crystal  symmetry  system  functional  result
Gd2SnRuO7  Fd-3m  random alloy  r2SCAN  mean sizes of spin moments in atomic spheres (Gd) 6.84 μB; mean sizes of spin moments in atomic spheres (Ru) 1.21 μB
GaScBa2Se5  Cmc21  -  r2SCAN+rVV10  rms displacement at 298 K (Ga, a) 0.098 Å; rms displacement at 298 K (Ga, b) 0.107 Å; rms displacement at 298 K (Ga, c) 0.112 Å; rms displacement at 298 K (Se, a) 0.096 Å; rms displacement at 298 K (Se, b) 0.106 Å; rms displacement at 298 K (Se, c) 0.106 Å
HoTlSe2  R-3m  conduction electrons  HSE06  Seebeck coefficient at 300 K (doping 1e+18 per cm³) -596 μV/K; Seebeck coefficient at 300 K (doping 1e+19 per cm³) -399 μV/K; Seebeck coefficient at 300 K (doping 1e+20 per cm³) -210 μV/K; Seebeck coefficient at 300 K (doping 1e+21 per cm³) -82 μV/K
HgAg2GeTeS3  Cm  -  r2SCAN+rVV10  rms displacement at 298 K (Ag, a) 0.186 Å; rms displacement at 298 K (Ag, b) 0.221 Å; rms displacement at 298 K (Ag, c) 0.186 Å; rms displacement at 298 K (Hg, a) 0.156 Å; rms displacement at 298 K (Hg, b) 0.199 Å; rms displacement at 298 K (Hg, c) 0.172 Å